Simulation summary

* FePd2Cu (P4/mmm): EAM (force field) (remark: doubtful: it relaxed to a cell whose proportions differ from the given one's by over 8%) elastic tensor component C44 76.69 GPa, Poisson's ratio (Voigt–Reuss–Hill average) 0.369, speed of sound (longitudinal, polycrystalline) 4.706 km/s, polycrystalline shear wave velocity 2.146 km/s, Debye temperature from elastic constants 303.1 K
* Mg2PdAl (P63/mmc): PET-MAD-S 1.6 (machine-learned potential) elastic tensor component C44 46.97 GPa, Poisson's ratio (Voigt–Reuss–Hill average) 0.267, speed of sound (longitudinal, polycrystalline) 5.760 km/s, polycrystalline shear wave velocity 3.248 km/s, Debye temperature from elastic constants 411.4 K